First-principles data

Calculations on Cu5Pt5InPb (Pmmm) (1 + 1 superlattice) with r2SCAN yield a mean nearest-neighbour (NN) distance of copper for a coordination number of 12 of 2.754 angstrom.
With WC, we obtain for ordered Sc0.5In0.25Al0.25N (Pm) a calculated band gap of 1.8 eV.
Calculations on the Co-Ru-Ni-Al compound CoRuNiAl (P4/nmm) (1 + 1 superlattice) with r2SCAN+SOC yield a total magnetic moment per atom of 0.6 μ_B/atom.
With WC, we obtain for Sr2Ag2AsBi (P3m1) a 589 nm reflectivity of 57.50 %, a refractive index at 589 nm of 5.055, an imaginary part of the refractive index at 589 nm of 3.303, a refractive index at 193 nm of 1.229 and an imaginary part of the refractive index at 193 nm of 1.852.
Calculations on ordered CaPd2Sn0.5Ge0.5Si (P4mm) (2 + 2 superlattice) with PBEsol yield a N(E) within ~0.4 eV of EF of 0.504 states/eV per atom.
Calculations on GePbC (I41md) with HSE06 (remark: doubtful: the cell's symmetry or starting geometry may have kept it from a lower structure) yield a heat of formation of 1.0 eV/atom.
Calculations on the Ti-Pd-Pt compound Ti2Pd3Pt3 (R-3m) (2 + 2 superlattice) with EAM (force field) yield a volume per atom of 16 A^3/atom.
With TM, we obtain for GeInBiSe (P3m1) a harmonic average of the effective mass of holes over crystal directions of 0.230 m₀.
Calculations on Zr2Pd4ZnGa (P-3m1) (1 + 1 superlattice) with r2SCAN yield a calculated band gap of 0.0 eV.
Calculations on ordered Zn0.5Cd0.5CN2 (R-3m) (2 + 2 superlattice) with HSE06 yield a median energy of optical excitations of 8.381 eV.
Calculations on MoWIrPt5 (Cm) (2 + 2 superlattice) with TASK yield a N(E) within ~0.4 eV of EF of 0.681 states/eV per atom.
With SCAN, we obtain for WC-type ZrTe a heat of formation of -1.0 eV/atom.
With PBEsol, we obtain for PdPtSi (palladium platinum silicide) (P63mc) a heat of formation of -0.7 eV/atom.
With EAM (force field), we obtain for the Pt-Ni compound Pt2Ni (I4/mmm) a volume per atom of 13 A^3/atom.
Calculations on the Ti-Nb-Al compound TiNbAl2 (P4/mmm) (3 + 3 superlattice) with r2SCAN yield a C11 of 284.3 GPa, a C12 of 50.11 GPa, a C13 of 90.71 GPa, a C33 of 213.4 GPa and a C44 of 121.1 GPa.
Calculations on a nanosheet of GaTeSiAs (two layers, turned 180°, Te over As) with GLLB-SC yield a calculated band gap of 1.5 eV.
With r2SCAN+D3(BJ), we obtain for a nanosheet of ordered Ga0.5Al0.5Se0.5S0.5 (two layers, parallel, Se over S) a bilayer E_bind per unit area of 0.167 J m-2.
With PBEsol+DMFT, we obtain for Zr2Mn2Co2SnPb (P-4m2) (1 + 1 superlattice) (remark: not the ground state; doubtful: the result may owe much to the strain of another method's geometry) a highest long-lived on-site d-electron moment in the paramagnetic (PM) phase of 2.914 μB and a maximum equal-time d-shell moment of 3.178 μB.
With MACE-MPA-0 (machine-learned potential), we obtain for NaCl-type InAs a bulk elastic modulus of 63 GPa. When InAs (Fm-3m) is measured, the bulk modulus is 40.6 GPa (6-coordinate, high-pressure phase).
Calculations on LiCuAl2Se2S2 (C2) (1 + 1 superlattice) with r2SCAN yield a heat of formation of -1.1 eV/atom.
Calculations on CeAuGe (cerium gold germanide) (P63mc) with PBEsol+SOC yield a calculated band gap of 0.0 eV.
Calculations on Na2SrSeS (P3m1) (1 + 1 superlattice) with r2SCAN yield an electron effective mass of 0.28 m₀.
With r2SCAN, we obtain for the Cu-Ir-Al compound CuIrAl4 (Pmmn) (2 + 2 superlattice) a volume per atom of 16 A^3/atom.
With BEEF-vdW, we obtain for HfTiO (P2/m) (1 + 1 superlattice) a volume per atom of 14 A^3/atom.
With HSE06, we obtain for ordered V2CSn0.5Ge0.5 (P-6m2) (1 + 1 superlattice) (remark: doubtful: it includes the strain energy of another functional's geometry) a heat of formation of -0.5 eV/atom.
Calculations on Ru2BC (P-6m2) (2 + 2 superlattice) with PBEsol yield a heat of formation of 0.0 eV/atom.
Calculations on the Zr-Co-Ir compound Zr4CoIr (I422) with PET-OMat-S (machine-learned potential) yield a volume per atom of 20 A^3/atom.
Calculations on La2Y2PTeSe2 (Pm) (1 + 1 superlattice) with BEEF-vdW yield a N(E) within ~0.4 eV of EF of 0.494 states/eV per atom.
With SevenNet-0 (machine-learned potential), we obtain for the Ca-Fe-Ru-Ni compound CaFeRuNi3 (P6/mmm) (1 + 1 superlattice) a volume per atom of 15 A^3/atom.
With PET-OMAD-S (machine-learned potential), we obtain for the Ti-Rh compound Ti2Rh (C2/m) a volume per atom of 15 A^3/atom.
Calculations on tetrataenite (NiFe) with PET-OMat-S (machine-learned potential) yield a heat of formation of -0.1 eV/atom.
With r2SCAN, we obtain for the Ta-Fe-Ni compound Ta3FeNi (Cmme) (2 + 2 superlattice) a heat of formation of -0.1 eV/atom.